DFT results

MgAu₆Ge (P4/mmm, tetragonal), point defect As_{Ge}, substitution level 1/4
functional: LDA
density of states within about 0.4 eV of the Fermi level: 0.330 states/eV per atom